Formula, Symmetry, Case, Theory, Remark, Result
LaAsS, Pnma, "(010) surface, 7.9 Å film", r²SCAN, doubtful: the gap is so narrow that the bands may be crossed or inverted, calculated energy gap 0.14 eV
WTaS4, "Pmmn, orthorhombic", "Nb_Ta, substitution level 1/4", rVV10, -, electronic density of states near the Fermi level (within about 0.4 eV) 0.480 states/eV per atom
GaTi2C MAX phase, "P63/mmc, hexagonal", -, PBEsol+DMFT, -, largest lasting magnetic moment of any d shell in the paramagnetic regime 0.047 μB; max. instantaneous d moment 1.549 μB
PtZrSe4, "C2/m, monoclinic", "two-dimensional structure, 2 monolayers", r2SCAN+D3(BJ), -, calculated energy gap 0.76 eV